Within HISS, P at the Si position (P<sub>Si</sub>) in β-silicon nitride (P6<sub>3</sub>/m, No. 176) (total spin moment of 1 μB in the 0 charge state and 0 μB in the -1 charge state, with a metastable structure in the 0 charge state) (remark: one charge is never the lowest (negative U); it has rearranged away from the named sites; such values missed their lab check) is found to have a vertical photoionization energy (electron release from charge -1) of 5.26 eV, a vertical emission energy if radiative (hole capture at charge -1) of 1.37 eV and a vertical photoionization energy (hole release from charge 0) of 6.59 eV. H at an interstitial site next to Sc at the Hf position (H<sub>i</sub>–Sc<sub>Hf</sub>) in monoclinic hafnium oxide (spin magnetic moments of 1 and 0 μB in charge states +1 and 0, respectively) was studied in DD-r2SCAN (remark: the host also self-traps holes; such values missed their lab check), where its vertical photoionization energy (hole release from charge +1) equals 2.21 eV. Au at the Ga position (Au<sub>Ga</sub>) in IGZO (InGaZnO<sub>4</sub>) (P2/m, No. 10) (no cation disorder, net spin moment per supercell 0 μB in charge state 0 and 1 μB in charge state -1) was studied in DD-r2SCAN (remark: such values missed their lab check), where its vertical photoionization energy (electron release from charge -1) equals 2.35 eV and its vertical emission energy if radiative (hole capture at charge -1) equals 1.73 eV. Re at the Zr position (Re<sub>Zr</sub>) in m-zirconia (spin magnetic moments of 3 and 2 μB in charge states 0 and -1, respectively) was studied in DFT (r2SCAN) (remark: such energies were too low in their lab check), where its vertical photoionization energy (electron release from charge -1) equals 0.95 eV. A vacant Si site next to P at the C position (Va<sub>Si</sub>–P<sub>C</sub>) in 4H-silicon carbide (P6<sub>3</sub>mc, No. 186) (on the hexagonal site of C and the quasi-cubic site of Si, magnetic moment 1 μB at charge -2 and 0 μB at charge -3, metastable configuration at charge -3) was studied in hybrid DFT (HSE06) (remark: the same atoms are lower as another defect; such energies were too low in their lab check), where its vertical photoionization energy (electron release from charge -3) equals 0.64 eV and its vertical emission energy if radiative (hole capture at charge -3) equals 2.50 eV. Cu on a lattice site (Cu<sub>Si</sub>) in silicon (Si) (spin magnetic moments of 0 and 1 μB in charge states -1 and -2, respectively) was studied in DFT (r2SCAN) (remark: the spin is unsure; such energies were too low in their lab check), where its vertical photoionization energy (electron release from charge -2) equals 0.10 eV and its vertical emission energy if radiative (hole capture at charge -2) equals 0.68 eV.